When a (100) slab of Z-phase CrTaN (12.0-Å-thick slab) is calculated with DFT (r2SCAN), the electron work function is 4.3 eV.

When a (110) slab of CoFeMnTi (F-43m) (8.1-Å-thick slab) is calculated with vdW-DF-C09 (remark: doubtful), the electron work function is 4.4 eV.

We ran DFT (r2SCAN) on a (11-20) slab of ULi<sub>2</sub>N<sub>2</sub> (P-3m1) (6.9-Å-thick slab) and found that its electron work function is 2.4 eV.

We ran hybrid DFT (HSE06) on the (110) surface of Sc4PdGa3 (P4/mmm) (4.7 Å film) (remark: doubtful: the k-mesh, or the interpolation on it, may be too coarse) and found that its electron work function is 3.9 eV.

When a (10-10) slab of AlTi<sub>2</sub> (P-62m) (4.3-Å-thick slab) is calculated with DFT (PBEsol), the electron work function is 3.5 eV.

We ran DFT (r2SCAN) on a (110) slab of La<sub>2</sub>Sr (I4/mmm) (13.2-Å-thick slab) and found that its electron work function is 2.6 eV.

When a (11-20) slab of GaZr<sub>2</sub>C (R-3m) (4.9-Å-thick slab) is calculated with DFT (PBEsol), the electron work function is 3.5 eV.

When a (111) slab of Ag<sub>2</sub>Pd<sub>6</sub>B (Fm-3m) (9.3-Å-thick slab) is calculated with HSE12s, the electron work function is 4.7 eV.